Simulation summary

[PET-OMat-S (machine-learned potential)] PtNi3V6 (space group Amm2, No. 38): bulk modulus = 195 GPa
[PET-OMat-S (machine-learned potential)] Hf2PdSi2 (space group C2/m): bulk modulus = 160 GPa
[DFT-r2SCAN] MnIr3 (space group P63/mmc) (remark: not the ground state): bulk modulus = 253 GPa
[EAM (force field)] NiPt2Fe3 (space group C2/m, No. 12): bulk modulus = 173 GPa
[PET-OMat-S (machine-learned potential)] PdV4 (space group Fmmm, No. 69): bulk modulus = 176 GPa
[DFT-r2SCAN] Zr3HfSi8 (space group Cm, No. 8): bulk modulus = 131 GPa
[DFT-PBEsol] CsRb3F8 (space group Immm): bulk modulus = 22 GPa
[DFT-PBEsol] RhIrLa6O14 (space group C2/m, No. 12) (remark: doubtful): bulk modulus = 121 GPa
[DFT-PBEsol] Ag3Ca3AsSb2 (space group P-62m, No. 189): bulk modulus = 62 GPa
[EAM (force field)] Ag3Au4Pd (space group I4/mmm, No. 139): bulk modulus = 147 GPa
[PET-OMat-S (machine-learned potential)] YLaSeS (space group R3m, No. 160): bulk modulus = 76 GPa
[PET-OMat-S (machine-learned potential)] B2 CoAl (space group Pm-3m): bulk modulus = 176 GPa; vs lab value: bulk modulus = 162 GPa (CsCl type)
[DFT-PBEsol] SnAgMg (space group I4/mmm, No. 139): bulk modulus = 59 GPa
[SevenNet-0 (machine-learned potential)] Rb2LiCdF6 (space group Fm-3m): bulk modulus = 38 GPa
[PET-MAD-S 1.6 (machine-learned potential)] Ru5V7 (space group Cmmm, No. 65): bulk modulus = 191 GPa
[DFT-HSE06] NaSr2O6At (space group Fm-3m): bulk modulus = 85 GPa
[DFT-r2SCAN] ZnBe3Te4 (space group P-43m, No. 215): bulk modulus = 58 GPa
[MACE-MPA-0 (machine-learned potential)] Ca2MnBiO6 (space group C2/m) (remark: not the ground state): bulk modulus = 112 GPa
[PET-OMat-S (machine-learned potential)] Zr10Ga3Bi3 (space group P-62m): bulk modulus = 102 GPa
[PET-OMat-S+D3(BJ) (machine-learned potential)] YHBrI (space group R3m, No. 160): bulk modulus = 31 GPa
[DFT-PBEsol] Ga2IrO6 (space group Pnnm, No. 58): bulk modulus = 135 GPa
[DFT-PBEsol] SnCa4GeTe6 (space group C2/m, No. 12): bulk modulus = 43 GPa
[MACE-MPA-0 (machine-learned potential)] Pd18W2Mg3Li (space group I4mm, No. 107): bulk modulus = 137 GPa
[MACE-MPA-0 (machine-learned potential)] Sn2MgCaP4O16 (space group C2/m, No. 12): bulk modulus = 67 GPa